Simulation summary

Ta11WSi24 (space group C2), (21-1) surface
functional: r²SCAN
surface formation energy: 2.08 J/m2

GaAlAsP (space group I212121), (110) surface
functional: r2SCAN+rVV10
surface formation energy: 1.01 J/m2

Sc2C (space group R-3m), (10-17) surface
functional: r²SCAN
surface formation energy: 1.26 J/m2

Al6Cu6Y (space group Immm, #71), (121) surface
functional: r²SCAN
surface formation energy: 1.73 J/m2

SnTi7Zn16O32 (space group C2/m, #12), (110) surface
functional: r²SCAN
surface formation energy: 1.31 J/m2

V20PtSi4C7 (space group Cmm2), (112) surface
functional: r²SCAN
surface formation energy: 2.67 J/m2

Al2GaN3 (space group Cmc2_1, #36), (110) surface
functional: r²SCAN
surface formation energy: 2.25 J/m2

Lu3SbO7 (space group Cmcm, #63), (110) surface
functional: r²SCAN
surface formation energy: 1.40 J/m2